Calculated properties

TiVO4 (space group I4_1md) | rSCAN (remark: doubtful: it includes the strain energy of another functional's geometry) | ΔE_mix vs. Pnnm VO2 and Pnnm TiO2 23.19 meV/atom